Computed values

clean (110) surface of molybdenum, tetrakis(dimethylamido)hafnium adsorbed, lateral cell area: 1.12 nm² / r2SCAN+rVV10 / shortest adsorbate–surface Hf–Mo distance (Hf of the adsorbate, Mo of the surface): 2.95 Å / shortest adsorbate–surface N–Mo distance (N of the adsorbate, Mo of the surface): 2.30 Å / maximum adsorption-induced Hf–N bond stretching in the molecule: 7 % / net Bader charge of the adsorbed molecule: -0.42 e